Calculated properties

At the r2SCAN+rVV10//rev-vdW-DF2 level, the reaction Al(acac)(CH3)* → Al(acac)* + CH3* on Ru(0001) (acac: acetylacetonate) (remark: this method puts whole depositions too far uphill) shows an energy of reaction with all species adsorbed separately of 0.14 eV.
According to rev-vdW-DF2, the fragmentation of adsorbed CH₂CH into CH₂ and CH adspecies on Si-terminated TiSi₂(111), Strukturbericht C54 (remark: not checked against measurements) has an energy of reaction with all species adsorbed separately of 0.21 eV.
At the rev-vdW-DF2 on r2SCAN+rVV10 geometries level, the reaction Si-Si + HCl → Si-Cl + H-Si of one molecule with one Si-Si bond in hydrogenated amorphous SiC with 42 atomic percent hydrogen (simulated as Si₄₀C₄₄H₆₀) (at one 2.49 Å bond picked for a low product, with the attacked Si bonded to 1 H, 2 C and 1 Si, and the leaving Si to 3 C and 1 Si at angles of 98°, 107° and 135° to the bond) (remark: the same calculation in r2SCAN+rVV10 missed its lab check on reaction energies; the glass is a bond-switching model) shows a ΔE_rxn (vs. free molecule + empty glass, negative = favourable) of -0.72 eV.
According to rev-vdW-DF2, the reaction CH₂C(O)CHC(CH)O* + O* → CH₂C(O)CHC(C)O* + OH* on the Mo(111) surface (remark: not checked against measurements) has an energy of reaction with all species adsorbed separately of -0.17 eV.
At the r2SCAN on r2SCAN+rVV10 geometries level, the reaction Si-O + NH3 → Si-NH2 + H-O of one molecule with one Si-O bond in OSG (SiCOH) with two methyl groups per three Si atoms (modeled as Si₂₇C₁₈O₄₅H₅₄) (at a typical Si–O–Si linkage of 139°, breaking bond 1.61 Å, target Si bonded to 4 O, leaving O to 2 Si) (remark: the same calculation in r2SCAN+rVV10 missed its lab check on reaction energies; the glass is a bond-switching model) shows a ΔE_rxn (vs. free molecule + empty glass, negative = favourable) of 0.90 eV.
According to HSE06-D3(BJ)//r2SCAN+rVV10, the reaction H(g) + H* → H2(g) (abstraction by a radical) at a surface Si atom on biaxially strained H-covered Si(001)-(2×1), ε = −1.5% (periodic surface cell, 2.29 nm²) (remark: not checked against measurements) has a ΔE_rxn from the separated reactants to the separated products of -1.07 eV, an E_rxn with the gaseous product still adsorbed, relative to the separated reactants of -1.12 eV and an E_des (product) of 0.05 eV.
At the optB88-vdW//r2SCAN+rVV10 level, the reaction HfCp(NMe2)3 → Hf(C5H5)(NMe2)2* + NMe2* (HfCp(NMe2)3 = (cyclopentadienyl)tris(dimethylamido)hafnium) at a full inhibitor layer of ethanol (bound by EtOH → C2H5O* + ½ H2; 4.7 per nm²) on bare Cu(111) (1.48 nm² cell) (remark: not checked against measurements; a surface atom is drawn up, over an unknown barrier; includes a rearrangement of the surface; the inhibitors move aside, over an unknown barrier) shows an E(adsorbed products) − E(separated reactants) of -0.04 eV.
According to HSE06-D3(BJ)//r2SCAN+rVV10, the reaction BuSH → SBu* + H* (by S-H scission, opening one of the surface's Si-O bonds; BuSH = butanethiol) on amorphous SiO₂ surface with a Si-CH₃ density of 4.1 nm⁻² (simulation cell cross-section 1.45 nm²) (remark: not checked against measurements; may include the release of crowding strain; one patch of a glass that a learned potential made; the slab may have a lower form) has an E(adsorbed products) − E(separated reactants) of -0.38 eV.
According to rev-vdW-DF2, the decomposition of chemisorbed or physisorbed (CH₃)₃CNH₂ to surface-bound (CH₃)₃CNH and H on N/Ti-terminated TiN(100) (remark: not checked against measurements) has an energy of reaction with all species adsorbed separately of 0.73 eV.
According to rev-vdW-DF2//r2SCAN+rVV10, the reaction N-H* + MoOCl4 → N-MoOCl3* + HCl on a-Si₂N₂O with NH₂, OH and NH surface densities of 1.7, 3.4 and 3.4 nm⁻² (simulation cell cross-section 1.18 nm²) (remark: not checked against measurements; its edge-sharing tetrahedra may be unusually reactive; one patch of a glass that a learned potential made; other bonds change too; the slab has a lower form) has an E(adsorbed products) − E(separated reactants) of -0.29 eV, a ΔE_rxn (separated reactants → separated products) of -0.03 eV and a byproduct desorption energy, E_des of 0.26 eV.
According to r2SCAN+rVV10, the reaction N-H* + Mo(NMe2)4 → N-Mo(NMe2)3* + HNMe2 (Mo(NMe2)4 = tetrakis(dimethylamido)molybdenum) at a full inhibitor layer of acetic acid (bound by AcOH + NH2* → C2H3O2* + NH3; 4.3 per nm²), less one molecule per cell, on amorphous Si3N4 with 4.3 NH2 and 4.3 NH per nm² (1.16 nm² cell) (remark: not checked against measurements; its edge-sharing tetrahedra may be unusually reactive; its electronic state is in doubt; one patch of a glass that a learned potential made; the slab has a lower form) has an E(adsorbed products) − E(separated reactants) of -0.40 eV.
At the ωB97M-V//r2SCAN+rVV10 level, the reaction HfCl4 → HfCl3* + Cl* at a full inhibitor layer of HCOOH (bound by HCOOH + OH* → CHO2* + H2O; 6.7 per nm²), less one molecule per cell, on amorphous HfO2 with 6.7 OH per nm² (1.19 nm² cell) (remark: not checked against measurements; one patch of a glass that a learned potential made; other bonds change too) shows an E(adsorbed products) − E(separated reactants) of -2.03 eV.